SevenNet-l3i5 (machine-learned potential) predicts that the (10-10) surface of δ′-NbN [P63/mmc] (10.3 Å film) has a surface energy of 2.02 J/m². DFT-PBEsol gives a (1 1 0)-oriented surface of FeIrAl2 [Fm-3m] (8.3 Å film) a surface energy of 2.39 J/m². DFT-PBE predicts that a (1 0 0)-oriented surface of YAl3N4 [C2/m] (9.9 Å film) has a surface energy of 1.85 J/m². DFT-r2SCAN predicts that the (11-20) surface of TiHfCN [R3m] (7.9 Å film) (remark: doubtful: it includes the strain energy of another functional's geometry) has a surface energy of 3.29 J/m². DFT (LDA) gives a (11-20)-oriented surface of ScCdInO4 [R3m] (3.4 Å film) a surface energy of 1.05 J/m². WC gives the (111) surface of L12 TiZn3 [Pm-3m] (8.9 Å film) (remark: doubtful: it includes the strain energy of another functional's geometry) a surface energy of 1.59 J/m². DFT-PBEsol gives a (1 0 0)-oriented surface of La3Pb7 [Cmmm] (7.1 Å film) a surface energy of 0.81 J/m². DFT-PBE predicts that a (11-20)-oriented surface of PtSeTe [P3m1] (9.8 Å film) has a surface energy of 0.74 J/m². PET-OMat-S (machine-learned potential) predicts that a (0 1 0)-oriented surface of TiTaSi4 [Amm2] (5.3 Å film) has a surface energy of 1.92 J/m². DFT-PBE gives the (110) surface of TaW [Pm-3m] (11.5 Å film) a surface energy of 2.86 J/m². As measured, In (I4/mmm) has a mean surface energy of 0.674 J/m² (high temperature, near melting point). DFT-PBEsol predicts that a (0001)-oriented surface of indium [P63/mmc] (5.4 Å film) has a surface energy of 0.44 J/m². DFT-PBE gives a (0 0 1)-oriented surface of C54-titanium disilicide (6.4 Å film) a surface energy of 1.92 J/m².